{"formula": "ordered V5Ge1.5Si1.5", "sg": "Fmm2, no. 42", "xc": "r²SCAN", "volume per atom [A^3/atom]": 13}
{"formula": "spinel Al2CdO4", "sg": "Fd-3m, no. 227", "xc": "HSE06", "calculated E_gap [eV]": 4.5}
{"formula": "Zr2BN", "sg": "Cmcm", "xc": "linear response in r2SCAN", "electron-phonon coupling constant": 0.43}
{"formula": "NaP4N7", "sg": "C2/c, no. 15", "case": "temperature: 300, mass of: Na, mass: 137.3", "xc": "Boltzmann equation in r2SCAN, with Na's mass set to 137.3", "average lattice thermal conductivity at room temperature (BTE, r2SCAN) with the atomic mass of one element changed [W/mK]": 13.01, "orientationally averaged lattice thermal conductivity κ_l at room temperature with monoisotopic elements and mass substitution on one species (Peierls–Boltzmann equation, r2SCAN) [W/mK]": 13.03, "mean fractional linewidth ⟨Γ/ω⟩ at room temperature from the phonon BTE (r2SCAN, one element assigned a different mass) [%]": 0.89, "share of κ_lat due to interband phonon tunnelling at room temperature (r2SCAN, Boltzmann equation, mass substitution on one element) [%]": 3.77, "relative weight of four-phonon processes in the scattering of heat-conducting phonons at room temperature after changing the mass of one atomic species (r2SCAN Boltzmann transport) [%]": 7.5, "mean free path above which phonons carry half of the heat at room temperature (Boltzmann transport equation, r²SCAN, altered mass for one element) [nm]": 17.5}
{"formula": "GaPrO3", "sg": "R-3c, no. 167", "case": "(11-20) surface", "xc": "r²SCAN", "E_surf [J m⁻²]": 1.3}
{"formula": "NbAlO4", "sg": "Cm, no. 8", "xc": "r²SCAN", "net magnetic moment μ [Bohr magnetons per atom]": 0.0}
{"formula": "BeCu3Mg2", "sg": "P63/mmc, no. 194", "xc": "r²SCAN", "enthalpy of formation [eV per atom]": -0.1}
{"formula": "ullmannite-type IrSbSe", "case": "(100) surface", "xc": "r2SCAN+rVV10", "E_surf [J m⁻²]": 1.4}